According to SCAN+rVV10, Mg2Pd3Pt (Cmmm) has a computed energy band gap of 0.00 eV.

At the r²SCAN level, an In-on-Mo substitution in D019 Co3Mo (P63/mmc) (substituted fraction x = 1/6) shows an energy of substitution of 1.28 eV.